Relaxed structures from a DFT study of S substituting for Ir at the metastable form of the coincidence interface of IrAl(110) with O-terminated α-quartz SiO2(0001)

They can include metastable forms and reference structures, such as a clean host or a free molecule. Learned potentials proposed many of the starting structures, and made any amorphous part.

A periodic cell (Al63Ir62O72SSi30), relaxed in r2SCAN with the first 38 atoms held:
228
Lattice="0 8.4671 0 -14.9678 0 0 -0.5957 -0.9874 24.3808" pbc="T T T"
Al -13.239 5.797 0.033
Ir -11.657 3.868 0.146
Al -4.309 5.951 0.081
Ir -5.744 3.912 0.221
Ir -14.895 3.961 0.208
Ir -8.651 4.042 0.193
Ir -2.749 4.044 0.239
Ir -8.664 8.09 0.151
Ir -14.698 8.233 0.214
Ir -11.919 8.235 0.2
Ir -2.847 8.153 0.22
Ir -5.692 8.268 0.215
Si -12.256 1.557 21.5
Si -9.775 5.786 21.554
Si -14.774 5.717 21.72
Si -7.332 1.705 21.752
Si -2.222 1.683 21.795
Si -4.748 5.97 21.777
O -13.635 0.93 21.986
O -1.036 4.882 22.315
O -11.019 5.281 22.415
O -5.954 1.797 22.627
O -8.52 5.962 22.594
O -3.39 6.124 22.657
O -8.517 1.455 22.835
O -11.308 1.643 22.833
O -3.344 1.231 22.923
O -0.981 1.627 22.895
O -5.862 5.511 22.922
O -13.757 5.891 22.994
Al -14.227 0.885 23.607
Al -2.142 5.131 23.638
Al -4.931 0.855 23.801
Al -7.631 5.021 23.814
Al -10.921 5.033 24.148
Al -10.831 0.613 24.221
Al -1.972 0.691 24.34
Al -7.91 0.736 24.374
Al -13.244 3.769 2.089
Al -10.238 3.798 2.132
Al -10.266 8.02 2.076
Al -1.277 8.025 2.149
Ir -14.778 1.719 2.196
Ir -11.745 1.676 2.177
Ir -8.775 1.666 2.152
Ir -5.779 1.692 2.221
Ir -2.792 1.682 2.196
Al -7.26 3.808 2.176
Al -4.273 3.787 2.2
Al -1.308 3.82 2.229
Ir -14.756 5.912 2.18
Ir -11.762 5.908 2.151
Ir -8.775 5.922 2.184
Ir -5.783 5.921 2.204
Ir -2.781 5.941 2.248
Al -13.283 8.048 2.212
Al -7.258 8.013 2.173
Al -4.284 8.046 2.23
Al -13.26 1.699 4.239
Al -10.284 1.686 4.223
Al -13.276 5.925 4.217
Al -10.249 5.927 4.235
Al -7.272 1.686 4.254
Al -4.278 1.691 4.282
Al -1.297 1.697 4.256
Ir -14.756 3.805 4.297
Ir -11.766 3.812 4.259
Ir -8.769 3.788 4.273
Ir -5.777 3.812 4.315
Ir -2.796 3.81 4.326
Al -7.28 5.927 4.267
Al -4.293 5.93 4.288
Al -1.285 5.935 4.281
Ir -11.764 8.024 4.268
Ir -8.776 8.045 4.28
Ir -5.783 8.028 4.325
Ir -2.783 8.04 4.333
Ir -14.772 8.053 4.295
Ir -11.766 1.686 6.339
Ir -8.786 1.691 6.348
Ir -11.78 5.924 6.326
Ir -14.766 1.689 6.375
Ir -5.773 1.68 6.38
Ir -2.787 1.699 6.394
Al -13.271 3.806 6.392
Al -10.274 3.806 6.378
Al -7.267 3.811 6.401
Al -1.284 3.81 6.428
Ir -14.759 5.938 6.357
Ir -8.763 5.919 6.359
Ir -5.78 5.917 6.428
Ir -2.792 5.921 6.409
Al -10.285 8.043 6.38
Al -7.277 8.027 6.439
Al -13.272 8.051 6.418
Al -4.287 3.81 6.461
Al -4.279 8.037 6.459
Al -1.292 8.054 6.458
Al -7.298 1.675 8.429
Ir -11.749 3.811 8.411
Al -10.283 5.938 8.39
Ir -8.813 8.051 8.438
Al -13.241 1.721 8.479
Al -10.296 1.694 8.513
Al -4.275 1.676 8.547
Al -1.301 1.699 8.55
Ir -14.766 3.825 8.452
Ir -8.746 3.839 8.454
Ir -5.805 3.811 8.538
Ir -2.792 3.826 8.527
Al -13.287 5.919 8.473
Al -1.263 5.945 8.488
Ir -14.732 8.061 8.507
Ir -11.775 8.055 8.459
Ir -2.799 8.07 8.499
Al -4.289 5.934 8.647
Ir -5.774 7.983 8.557
Al -7.188 5.905 8.73
Ir -11.765 5.832 10.412
Ir -5.862 1.639 10.496
Ir -14.702 1.699 10.488
Ir -8.786 1.706 10.493
Ir -14.722 5.949 10.523
Ir -8.908 6.06 10.511
Al -7.449 -0.377 10.62
Ir -11.747 1.797 10.585
Al -4.317 3.71 10.635
Al -10.218 3.858 10.633
Ir -2.57 6.18 10.587
Ir -2.833 1.616 10.671
Ir -7.337 3.885 10.829
Ir -13.263 -0.406 10.886
Ir -1.17 3.821 10.914
Al -4.338 7.954 10.97
Al -13.314 3.775 11.201
Al -10.553 7.948 11.178
Al -1.079 -0.326 11.38
S -4.393 5.45 12.065
Al -7.624 5.774 12.53
Al -4.544 1.576 12.595
Al -10.09 1.675 12.581
Al -12.854 6.091 12.58
Al -1.118 2.261 12.902
Al -2.092 5.147 12.865
O -4.866 -0.141 12.992
O -10.394 -0.047 13.026
O -13.137 4.311 13.005
O -1.091 0.307 13.149
O -7.55 4.109 13.101
O -6.964 6.867 13.64
O -2.257 3.614 13.822
O -9.571 2.554 13.944
O -14.743 2.477 13.998
O -1.958 6.451 14.003
O -12.142 6.683 14.022
O -4.525 2.394 14.089
Si -5.878 7.871 14.231
Si -13.748 3.641 14.41
Si -8.463 3.625 14.372
Si -11.149 7.867 14.403
Si -1.334 7.832 14.501
Si -3.537 3.387 14.84
O -6.677 0.671 14.854
O -9.202 4.969 14.91
O -11.945 0.649 15.025
O -14.515 4.887 15.097
O -4.298 4.747 15.219
O -2.269 0.336 15.404
O -12.584 3.128 15.424
O -4.995 7.249 15.429
O -15.01 7.445 15.429
O -9.992 7.398 15.432
O -7.455 3.095 15.514
Si -6.938 1.679 16.091
Si -9.492 6.018 16.109
Si -12.074 1.777 16.17
O -2.862 2.808 16.177
Si -14.576 6.069 16.189
Si -4.53 5.955 16.257
Si -2.24 1.392 16.625
O -5.573 1.91 16.93
O -10.627 1.991 16.86
O -13.139 6.285 16.879
O -8.13 6.283 16.93
O -3.165 6.279 17.041
O -8.095 1.124 17.078
O -0.749 1.654 17.138
O -10.63 5.455 17.106
O -13.123 1.288 17.309
O -0.666 5.61 17.335
O -5.638 5.559 17.361
O -3.225 0.881 17.794
Si -9.492 1.388 17.846
Si -12.018 5.712 17.891
Si -7.095 5.711 18.025
Si -2.067 5.797 18.111
Si -14.489 1.427 18.152
Si -4.685 1.449 18.197
O -9.932 -0.035 18.467
O -12.468 4.303 18.535
O -7.549 4.262 18.562
O -5.429 0.222 18.9
O -2.549 4.443 18.865
O -14.81 0.095 19.016
O -9.308 2.427 19.073
O -11.848 6.788 19.079
O -14.405 2.678 19.171
O -4.51 2.689 19.219
O -1.916 6.933 19.24
O -7.052 6.697 19.313
Si -10.847 -0.573 19.688
Si -8.474 3.633 19.726
Si -13.345 3.745 19.773
Si -3.551 3.767 19.933
Si -6.267 -0.556 20.01
Si -0.947 -0.518 20.022
O -11.641 0.669 20.308
O -9.442 4.745 20.353
O -14.14 4.968 20.448
O -4.52 4.86 20.637
O -7.286 0.449 20.737
O -1.925 0.614 20.651
O -12.419 3.045 20.885
O -7.528 3.07 20.922
O -9.974 7.233 20.863
O -2.678 3.043 21.097
O -5.217 7.356 21.123
O -15.202 7.191 21.24

A periodic cell (Al63Ir62O72SSi30), relaxed in r2SCAN with the first 38 atoms held:
228
Lattice="0 8.4671 0 -14.9678 0 0 -0.5957 -0.9874 24.3808" pbc="T T T"
Al -13.239 5.797 0.033
Ir -11.657 3.868 0.146
Al -4.309 5.951 0.081
Ir -5.744 3.912 0.221
Ir -14.895 3.961 0.208
Ir -8.651 4.042 0.193
Ir -2.749 4.044 0.239
Ir -8.664 8.09 0.151
Ir -14.698 8.233 0.214
Ir -11.919 8.235 0.2
Ir -2.847 8.153 0.22
Ir -5.692 8.268 0.215
Si -12.256 1.557 21.5
Si -9.775 5.786 21.554
Si -14.774 5.717 21.72
Si -7.332 1.705 21.752
Si -2.222 1.683 21.795
Si -4.748 5.97 21.777
O -13.635 0.93 21.986
O -1.036 4.882 22.315
O -11.019 5.281 22.415
O -5.954 1.797 22.627
O -8.52 5.962 22.594
O -3.39 6.124 22.657
O -8.517 1.455 22.835
O -11.308 1.643 22.833
O -3.344 1.231 22.923
O -0.981 1.627 22.895
O -5.862 5.511 22.922
O -13.757 5.891 22.994
Al -14.227 0.885 23.607
Al -2.142 5.131 23.638
Al -4.931 0.855 23.801
Al -7.631 5.021 23.814
Al -10.921 5.033 24.148
Al -10.831 0.613 24.221
Al -1.972 0.691 24.34
Al -7.91 0.736 24.374
Al -13.245 3.761 2.089
Al -10.241 3.79 2.132
Al -10.268 8.011 2.078
Al -1.274 8.017 2.148
Ir -14.778 1.711 2.2
Ir -11.748 1.668 2.18
Ir -8.779 1.66 2.151
Ir -5.781 1.686 2.217
Ir -2.792 1.676 2.195
Al -7.264 3.801 2.175
Al -4.272 3.78 2.198
Al -1.308 3.813 2.23
Ir -14.751 5.905 2.185
Ir -11.766 5.899 2.157
Ir -8.782 5.918 2.179
Ir -5.786 5.913 2.204
Ir -2.78 5.936 2.246
Al -13.281 8.039 2.216
Al -7.264 8.006 2.172
Al -4.284 8.039 2.229
Al -13.263 1.683 4.244
Al -10.288 1.67 4.225
Al -13.272 5.912 4.237
Al -10.255 5.912 4.24
Al -7.279 1.675 4.252
Al -4.279 1.684 4.28
Al -1.301 1.688 4.261
Ir -14.754 3.791 4.301
Ir -11.771 3.795 4.265
Ir -8.775 3.781 4.261
Ir -5.779 3.797 4.31
Ir -2.798 3.803 4.323
Al -7.292 5.916 4.262
Al -4.297 5.922 4.285
Al -1.277 5.924 4.275
Ir -14.771 8.04 4.303
Ir -11.764 8.007 4.281
Ir -8.784 8.028 4.281
Ir -5.788 8.025 4.315
Ir -2.779 8.032 4.327
Ir -11.777 1.656 6.349
Ir -8.801 1.675 6.334
Ir -14.77 1.667 6.382
Ir -5.78 1.672 6.377
Ir -2.796 1.693 6.397
Al -13.276 3.791 6.402
Al -10.287 3.785 6.367
Al -7.263 3.797 6.389
Al -1.274 3.793 6.419
Ir -14.762 5.919 6.37
Ir -11.769 5.901 6.355
Ir -8.77 5.886 6.362
Ir -5.793 5.916 6.401
Ir -2.78 5.905 6.388
Al -13.271 8.02 6.428
Al -10.272 8.012 6.406
Al -7.297 8.014 6.428
Al -4.264 8.035 6.432
Al -4.31 3.8 6.466
Al -1.303 8.041 6.466
Al -7.284 1.641 8.429
Ir -8.754 3.733 8.416
Ir -11.742 3.786 8.417
Al -10.315 1.621 8.501
Al -13.256 1.694 8.476
Ir -14.78 3.805 8.47
Ir -5.833 3.836 8.517
Ir -2.773 3.802 8.491
Al -13.29 5.883 8.497
Al -10.224 5.892 8.501
Al -4.245 5.932 8.501
Al -1.277 5.945 8.524
Ir -14.738 8.029 8.511
Ir -11.763 7.997 8.493
Ir -8.78 7.954 8.472
Ir -5.777 8.03 8.459
Ir -2.812 8.06 8.504
Al -4.318 1.686 8.595
Al -1.326 1.673 8.554
Al -7.391 5.868 8.754
Ir -8.806 1.547 10.468
Ir -14.745 1.671 10.483
Ir -5.921 1.841 10.539
Al -10.263 3.687 10.544
Ir -11.779 5.774 10.482
Ir -5.677 5.977 10.542
Al -7.186 -0.394 10.609
Ir -11.824 1.765 10.581
Ir -14.736 5.916 10.575
Ir -2.706 6.073 10.57
Ir -2.892 1.604 10.692
Al -4.165 3.888 10.672
Ir -13.302 -0.419 10.871
Ir -1.233 3.815 10.9
Ir -7.752 4.083 10.861
Al -10.59 7.986 11.058
Al -1.171 -0.366 11.329
Al -13.373 3.718 11.263
Al -4.321 7.913 11.321
S -9.6 5.58 11.694
Al -10.028 1.647 12.57
Al -4.6 1.695 12.609
Al -12.94 6.065 12.609
Al -6.578 5.558 12.691
Al -1.131 2.222 12.848
Al -1.945 5.253 12.816
O -10.427 -0.068 12.964
O -13.179 4.275 13.048
O -4.798 -0.034 13.137
O -1.078 0.294 13.108
O -7.412 4.091 13.147
O -2.308 3.757 13.758
O -9.483 2.552 13.901
O -6.721 6.749 13.901
O -14.846 2.496 14.036
O -2.009 6.516 14.005
O -12.214 6.716 14.016
O -4.597 2.579 14.066
Si -5.79 -0.519 14.388
Si -13.819 3.635 14.449
Si -8.431 3.667 14.365
Si -11.168 7.867 14.363
Si -1.347 -0.579 14.498
Si -3.561 3.544 14.794
O -6.692 0.721 14.885
O -9.236 4.938 14.944
O -11.924 0.68 14.985
O -14.565 4.918 15.1
O -4.331 4.926 15.135
O -2.252 0.469 15.345
O -10.015 7.389 15.392
O -12.664 3.117 15.464
O -15.062 7.466 15.466
O -7.454 3.151 15.551
O -4.877 7.459 15.627
Si -6.964 1.733 16.123
O -2.896 2.929 16.128
Si -9.502 6.025 16.097
Si -12.107 1.762 16.169
Si -14.593 6.09 16.211
Si -4.507 6.043 16.299
Si -2.25 1.517 16.577
O -10.675 1.997 16.881
O -13.139 6.299 16.864
O -8.139 6.301 16.922
O -5.603 1.948 16.97
O -8.13 1.151 17.078
O -0.764 1.771 17.117
O -10.633 5.488 17.12
O -3.118 6.241 17.067
O -13.162 1.231 17.282
O -5.637 5.588 17.354
O -0.631 5.61 17.395
O -3.217 0.964 17.743
Si -9.523 1.403 17.854
Si -12.028 5.726 17.891
Si -7.103 5.727 18.013
Si -14.522 1.436 18.128
Si -4.685 1.462 18.201
Si -2.043 5.764 18.154
O -9.946 -0.029 18.468
O -12.48 4.314 18.531
O -7.546 4.276 18.562
O -5.38 0.196 18.89
O -2.537 4.397 18.873
O -14.894 0.094 18.956
O -9.32 2.442 19.075
O -11.871 6.797 19.087
O -14.383 2.655 19.176
O -4.522 2.673 19.26
O -7.055 6.713 19.302
O -1.944 6.889 19.298
Si -10.856 -0.573 19.689
Si -8.472 3.641 19.724
Si -13.34 3.741 19.773
Si -3.553 3.756 19.949
Si -6.253 -0.552 20
Si -0.967 -0.527 20.022
O -11.644 0.672 20.307
O -9.441 4.753 20.35
O -14.149 4.954 20.451
O -4.515 4.865 20.633
O -7.267 0.466 20.716
O -1.938 0.608 20.654
O -12.411 3.048 20.887
O -7.533 3.073 20.923
O -9.98 7.233 20.863
O -2.675 3.049 21.116
O -5.221 7.355 21.125
O -15.18 7.197 21.226

A periodic cell (Al63Ir62O72SSi30), relaxed in r2SCAN with the first 38 atoms held:
228
Lattice="0 8.4671 0 -14.9678 0 0 -0.5957 -0.9874 24.3808" pbc="T T T"
Al -13.239 5.797 0.033
Ir -11.657 3.868 0.146
Al -4.309 5.951 0.081
Ir -5.744 3.912 0.221
Ir -14.895 3.961 0.208
Ir -8.651 4.042 0.193
Ir -2.749 4.044 0.239
Ir -8.664 8.09 0.151
Ir -14.698 8.233 0.214
Ir -11.919 8.235 0.2
Ir -2.847 8.153 0.22
Ir -5.692 8.268 0.215
Si -12.256 1.557 21.5
Si -9.775 5.786 21.554
Si -14.774 5.717 21.72
Si -7.332 1.705 21.752
Si -2.222 1.683 21.795
Si -4.748 5.97 21.777
O -13.635 0.93 21.986
O -1.036 4.882 22.315
O -11.019 5.281 22.415
O -5.954 1.797 22.627
O -8.52 5.962 22.594
O -3.39 6.124 22.657
O -8.517 1.455 22.835
O -11.308 1.643 22.833
O -3.344 1.231 22.923
O -0.981 1.627 22.895
O -5.862 5.511 22.922
O -13.757 5.891 22.994
Al -14.227 0.885 23.607
Al -2.142 5.131 23.638
Al -4.931 0.855 23.801
Al -7.631 5.021 23.814
Al -10.921 5.033 24.148
Al -10.831 0.613 24.221
Al -1.972 0.691 24.34
Al -7.91 0.736 24.374
Ir -8.775 1.663 2.15
Al -13.241 3.765 2.09
Al -10.24 3.792 2.131
Al -10.268 8.015 2.074
Al -1.27 8.022 2.149
Ir -14.772 1.713 2.201
Ir -11.745 1.67 2.181
Ir -5.774 1.689 2.215
Ir -2.784 1.681 2.197
Al -7.259 3.803 2.173
Al -4.266 3.784 2.198
Al -1.301 3.816 2.23
Ir -14.748 5.909 2.186
Ir -11.765 5.904 2.151
Ir -8.777 5.919 2.176
Ir -5.779 5.916 2.198
Ir -2.767 5.939 2.244
Al -13.28 8.043 2.214
Al -7.258 8.011 2.168
Al -4.275 8.044 2.226
Al -13.257 1.693 4.246
Al -10.282 1.68 4.226
Al -7.27 1.684 4.245
Al -13.272 5.915 4.234
Al -10.259 5.918 4.221
Al -7.283 5.921 4.243
Al -4.27 1.689 4.278
Al -1.286 1.694 4.261
Ir -14.749 3.798 4.304
Ir -11.765 3.804 4.261
Ir -8.77 3.783 4.265
Ir -5.77 3.802 4.305
Ir -2.783 3.806 4.325
Al -4.273 5.927 4.266
Al -1.267 5.929 4.284
Ir -14.763 8.045 4.311
Ir -11.763 8.013 4.275
Ir -8.778 8.039 4.272
Ir -5.776 8.029 4.307
Ir -2.767 8.039 4.33
Ir -11.766 1.677 6.34
Ir -8.781 1.684 6.344
Ir -11.768 5.904 6.339
Ir -8.772 5.902 6.332
Ir -14.756 1.689 6.392
Ir -5.77 1.681 6.37
Ir -2.775 1.696 6.396
Al -13.267 3.799 6.404
Al -10.274 3.79 6.383
Al -7.27 3.797 6.388
Al -4.278 3.803 6.445
Al -1.263 3.805 6.44
Ir -14.748 5.915 6.39
Ir -5.767 5.913 6.37
Ir -2.769 5.917 6.397
Al -13.254 8.034 6.426
Al -10.284 8.033 6.384
Al -7.277 8.035 6.404
Al -4.254 8.042 6.43
Al -1.284 8.044 6.473
Ir -11.763 3.8 8.416
Al -10.252 5.916 8.43
Ir -11.728 8.019 8.448
Ir -8.792 8.04 8.417
Al -13.244 1.675 8.501
Al -10.3 1.679 8.493
Al -7.285 1.674 8.451
Al -4.274 1.695 8.534
Ir -14.742 3.814 8.511
Ir -8.746 3.806 8.473
Ir -5.823 3.814 8.501
Ir -2.771 3.819 8.505
Al -13.263 5.932 8.532
Al -7.288 5.946 8.462
Al -4.256 5.941 8.512
Ir -14.729 8.045 8.463
Ir -5.766 8.043 8.454
Ir -2.798 8.064 8.511
Al -1.309 1.686 8.57
Al -1.27 5.95 8.566
Ir -14.748 1.583 10.511
Ir -8.825 1.593 10.478
Ir -5.8 1.651 10.504
Ir -11.754 1.77 10.54
Ir -11.706 5.838 10.486
Ir -8.759 6.01 10.477
Ir -5.822 5.962 10.473
Al -7.308 -0.389 10.634
Al -10.216 3.831 10.614
Ir -2.767 6.048 10.596
Ir -14.726 6.094 10.571
Ir -2.901 1.681 10.68
Al -4.292 3.906 10.665
Ir -7.338 3.762 10.873
Ir -1.174 3.83 10.901
Al -13.456 3.766 11.127
Al -10.382 7.903 11.105
Al -4.458 7.874 11.289
S -14.014 -0.374 11.47
Al -1.57 -0.31 11.453
Al -7.231 5.755 12.512
Al -4.599 1.632 12.627
Al -10.026 1.661 12.569
Al -12.26 5.637 12.738
Al -1.985 5.212 12.82
Al -1.215 2.283 12.891
O -10.471 -0.035 12.992
O -13.075 4.087 13.045
O -4.843 -0.102 13.132
O -7.563 4.121 13.112
O -1.347 0.361 13.203
O -2.333 3.697 13.761
O -6.904 6.807 13.818
O -9.576 2.561 13.945
O -14.874 2.442 14.045
O -2.028 6.467 14.017
O -4.596 2.495 14.094
O -12.009 6.578 14.119
Si -5.883 -0.566 14.355
Si -13.821 3.555 14.446
Si -8.489 3.66 14.376
Si -11.105 7.862 14.42
Si -1.422 7.851 14.55
Si -3.573 3.471 14.822
O -6.71 0.718 14.886
O -9.268 4.971 14.927
O -11.975 0.587 15.052
O -14.524 4.882 15.051
O -4.318 4.848 15.184
O -15.055 7.436 15.408
O -9.901 7.461 15.425
O -2.319 0.306 15.527
O -12.683 3.05 15.487
O -7.487 3.142 15.536
O -5.001 7.351 15.588
Si -6.965 1.733 16.121
O -2.868 2.853 16.128
Si -9.483 6.051 16.11
Si -12.114 1.711 16.205
Si -14.606 6.057 16.16
Si -4.541 5.99 16.305
Si -2.259 1.455 16.653
O -10.664 1.965 16.872
O -13.178 6.278 16.867
O -8.117 6.27 16.936
O -5.594 1.956 16.956
O -8.112 1.161 17.107
O -0.757 1.725 17.141
O -10.651 5.533 17.098
O -3.169 6.276 17.079
O -13.146 1.207 17.346
O -0.687 5.578 17.311
O -5.636 5.518 17.391
O -3.226 0.996 17.855
Si -9.519 1.388 17.864
Si -12.046 5.734 17.884
Si -7.098 5.689 18.04
Si -2.068 5.757 18.124
Si -14.517 1.425 18.165
Si -4.722 1.477 18.228
O -9.94 -0.047 18.47
O -12.468 4.315 18.532
O -7.57 4.242 18.563
O -2.573 4.388 18.84
O -5.439 0.203 18.877
O -14.882 0.091 19.002
O -9.351 2.427 19.092
O -11.89 6.807 19.078
O -14.39 2.669 19.184
O -4.588 2.689 19.288
O -7.055 6.679 19.326
O -1.914 6.864 19.281
Si -10.864 -0.576 19.688
Si -8.494 3.624 19.733
Si -13.335 3.748 19.774
Si -3.571 3.754 19.941
Si -6.269 -0.563 20.007
Si -0.975 -0.54 20.037
O -11.644 0.674 20.305
O -9.45 4.749 20.35
O -14.142 4.967 20.446
O -4.512 4.871 20.633
O -7.281 0.454 20.728
O -1.956 0.588 20.666
O -12.411 3.049 20.887
O -7.542 3.069 20.925
O -9.988 7.228 20.859
O -2.673 3.039 21.09
O -5.217 7.357 21.121
O -15.193 7.197 21.248

A periodic cell (Al63Ir62O72SSi30), relaxed in r2SCAN with the first 38 atoms held:
228
Lattice="0 8.4671 0 -14.9678 0 0 -0.5957 -0.9874 24.3808" pbc="T T T"
Al -13.239 5.797 0.033
Ir -11.657 3.868 0.146
Al -4.309 5.951 0.081
Ir -5.744 3.912 0.221
Ir -14.895 3.961 0.208
Ir -8.651 4.042 0.193
Ir -2.749 4.044 0.239
Ir -8.664 8.09 0.151
Ir -14.698 8.233 0.214
Ir -11.919 8.235 0.2
Ir -2.847 8.153 0.22
Ir -5.692 8.268 0.215
Si -12.256 1.557 21.5
Si -9.775 5.786 21.554
Si -14.774 5.717 21.72
Si -7.332 1.705 21.752
Si -2.222 1.683 21.795
Si -4.748 5.97 21.777
O -13.635 0.93 21.986
O -1.036 4.882 22.315
O -11.019 5.281 22.415
O -5.954 1.797 22.627
O -8.52 5.962 22.594
O -3.39 6.124 22.657
O -8.517 1.455 22.835
O -11.308 1.643 22.833
O -3.344 1.231 22.923
O -0.981 1.627 22.895
O -5.862 5.511 22.922
O -13.757 5.891 22.994
Al -14.227 0.885 23.607
Al -2.142 5.131 23.638
Al -4.931 0.855 23.801
Al -7.631 5.021 23.814
Al -10.921 5.033 24.148
Al -10.831 0.613 24.221
Al -1.972 0.691 24.34
Al -7.91 0.736 24.374
Al -13.241 3.761 2.089
Al -10.242 3.787 2.133
Al -10.269 8.01 2.074
Al -1.273 8.018 2.148
Ir -14.775 1.71 2.197
Ir -11.746 1.667 2.179
Ir -8.777 1.659 2.151
Ir -5.779 1.686 2.217
Ir -2.79 1.678 2.194
Al -7.263 3.798 2.176
Al -4.272 3.781 2.198
Al -1.303 3.814 2.229
Ir -14.75 5.906 2.188
Ir -11.767 5.9 2.155
Ir -8.78 5.913 2.181
Ir -5.781 5.913 2.201
Ir -2.771 5.936 2.246
Al -13.281 8.038 2.213
Al -7.26 8.006 2.168
Al -4.279 8.04 2.227
Al -13.26 1.686 4.237
Al -10.284 1.672 4.224
Al -13.277 5.908 4.24
Al -10.266 5.907 4.229
Al -7.286 5.912 4.247
Al -7.276 1.678 4.251
Al -4.279 1.685 4.279
Al -1.297 1.69 4.251
Ir -14.754 3.793 4.302
Ir -11.769 3.796 4.265
Ir -8.776 3.774 4.274
Ir -5.776 3.797 4.31
Ir -2.791 3.804 4.322
Al -4.276 5.923 4.274
Al -1.269 5.925 4.29
Ir -14.769 8.04 4.307
Ir -11.767 8.003 4.274
Ir -8.781 8.029 4.275
Ir -5.782 8.023 4.311
Ir -2.772 8.035 4.33
Ir -11.774 1.659 6.334
Ir -8.775 5.888 6.34
Ir -14.769 1.681 6.368
Ir -8.792 1.669 6.351
Ir -5.777 1.675 6.378
Ir -2.783 1.694 6.39
Al -13.265 3.793 6.404
Al -10.286 3.775 6.399
Al -7.278 3.785 6.398
Al -4.283 3.801 6.449
Al -1.278 3.807 6.424
Ir -14.753 5.909 6.403
Ir -11.779 5.882 6.354
Ir -5.773 5.907 6.378
Ir -2.77 5.916 6.405
Al -13.27 8.016 6.417
Al -10.287 8.013 6.378
Al -7.282 8.025 6.409
Al -4.261 8.037 6.431
Al -1.291 8.036 6.471
Al -13.269 1.668 8.443
Al -10.254 5.885 8.414
Ir -11.748 7.973 8.419
Ir -8.802 8.026 8.419
Al -10.344 1.64 8.498
Al -7.295 1.66 8.468
Al -4.275 1.693 8.542
Ir -11.78 3.748 8.46
Ir -14.761 3.792 8.477
Ir -8.76 3.768 8.49
Ir -5.829 3.809 8.51
Ir -2.767 3.825 8.503
Al -7.299 5.928 8.477
Al -4.251 5.94 8.511
Ir -5.771 8.039 8.457
Ir -14.744 8.052 8.467
Ir -2.801 8.067 8.509
Al -1.331 1.678 8.553
Al -13.282 5.914 8.591
Al -1.235 5.946 8.631
Ir -11.942 1.506 10.507
Ir -8.881 1.581 10.491
Ir -14.766 1.674 10.495
Ir -5.799 1.655 10.51
Ir -11.65 5.8 10.487
Ir -8.789 5.984 10.488
Ir -5.808 5.969 10.475
Al -7.323 -0.397 10.615
Al -10.235 3.742 10.641
Ir -2.768 6.086 10.602
Ir -2.88 1.736 10.689
Al -4.287 3.92 10.669
Ir -14.631 6.313 10.733
Ir -7.325 3.776 10.874
Ir -1.132 3.945 10.882
Al -13.468 3.848 11.062
Al -10.384 7.89 11.16
Al -4.457 7.905 11.295
Al -1.515 -0.269 11.389
S -13.639 -0.053 11.448
Al -7.219 5.783 12.508
Al -4.563 1.665 12.626
Al -12.603 5.82 12.647
Al -9.647 1.524 12.703
Al -1.19 2.295 12.836
Al -1.931 5.264 12.829
O -10.398 -0.056 13.046
O -13.086 4.115 12.984
O -4.828 -0.069 13.133
O -1.233 0.337 13.142
O -7.538 4.161 13.136
O -2.309 3.733 13.732
O -6.915 6.868 13.797
O -14.87 2.469 14.014
O -2.029 6.499 14.037
O -12.118 6.65 14.048
O -9.415 2.496 14.064
O -4.57 2.526 14.093
Si -5.879 -0.525 14.349
Si -13.806 3.578 14.397
Si -8.406 3.691 14.432
Si -11.15 7.858 14.428
Si -1.38 -0.586 14.517
Si -3.543 3.513 14.802
O -6.704 0.767 14.874
O -11.977 0.619 15.042
O -14.504 4.917 15
O -9.253 4.96 14.961
O -4.3 4.887 15.16
O -2.28 0.389 15.445
O -15.037 7.46 15.408
O -12.679 3.077 15.455
O -9.985 7.42 15.458
O -7.374 3.22 15.585
O -5.009 7.38 15.585
Si -6.934 1.767 16.132
O -2.846 2.905 16.119
Si -9.5 6.035 16.14
Si -14.595 6.067 16.139
Si -12.113 1.746 16.191
Si -4.538 6.015 16.291
Si -2.234 1.496 16.615
O -10.666 1.992 16.868
O -13.167 6.269 16.856
O -5.565 1.936 16.969
O -8.131 6.29 16.952
O -8.114 1.2 17.082
O -0.737 1.75 17.121
O -10.646 5.488 17.133
O -3.172 6.298 17.078
O -13.138 1.242 17.341
O -0.687 5.578 17.277
O -5.64 5.532 17.365
O -3.19 0.998 17.813
Si -9.518 1.408 17.853
Si -12.05 5.727 17.892
Si -7.092 5.702 18.035
Si -2.06 5.768 18.107
Si -14.512 1.44 18.158
Si -4.677 1.466 18.228
O -9.935 -0.029 18.462
O -12.482 4.313 18.538
O -7.556 4.255 18.57
O -2.559 4.403 18.837
O -5.383 0.194 18.893
O -14.876 0.102 18.99
O -9.342 2.438 19.087
O -11.888 6.818 19.068
O -14.401 2.67 19.195
O -4.549 2.682 19.284
O -7.035 6.693 19.319
O -1.896 6.872 19.263
Si -10.858 -0.569 19.68
Si -8.485 3.632 19.733
Si -13.343 3.746 19.782
Si -3.551 3.762 19.939
Si -6.249 -0.555 20.008
Si -0.965 -0.532 20.029
O -11.639 0.678 20.305
O -9.448 4.751 20.351
O -14.144 4.969 20.447
O -4.505 4.875 20.629
O -7.269 0.465 20.715
O -1.952 0.591 20.663
O -12.414 3.05 20.892
O -7.541 3.073 20.928
O -9.986 7.227 20.85
O -2.661 3.046 21.094
O -5.216 7.362 21.135
O -15.189 7.198 21.241
